According to PET-MAD-S 1.6+D3(BJ) (machine-learned potential), Hf2ZrTiO8 in C222 ((001) in-plane biaxial strain of +1.5%) (remark: without LO-TO splitting) has a top zone-centre optical mode of 817 cm⁻¹.
At the HSE06@PBE level, MgZnO2 in P3m1 (-0.5% biaxial strain in the (0001) plane) shows a calculated band gap of 3.30 eV. When Mg0.5Zn0.5O (alloy) is measured, the band gap is 4.5 eV (film, metastable solid solution).
According to GFN1-xTB (tight binding), InAlP2 in R3m (+2.4% [11-20] uniaxial strain, lateral dimensions fixed) has a strain-induced change in total energy of 4.480 meV per atom and a uniaxial tensile stress (negative in compression) of 2.492 GPa.
According to vdW-DF-cx, CsTiCl3 in P6_3/mmc ((0001) in-plane biaxial strain of -1.5%) (remark: doubtful: the k-mesh, or the interpolation on it, may be too coarse) has a net magnetization of 0.23 μ_B/atom.
According to HSEsol, WRuN2 in P3m1 has a calculated band gap of 0.00 eV.
At the PET-MAD-S 1.6 (machine-learned potential) level, Hf2CN in P4/mmm ((001) in-plane biaxial strain of -0.8%) shows a strain-induced change in total energy of 2.831 meV per atom and a half-trace of the in-plane stress tensor (compression negative) of -4.812 GPa.
At the r2SCAN meta-GGA level, Al2NP in P3m1 ((11-20) in-plane biaxial strain of +1%) shows a calculated band gap of 0.00 eV.
At the r2SCAN meta-GGA level, Sc2O2Te in I4/mmm shows a cell volume per atom of 16.3 Å³/atom.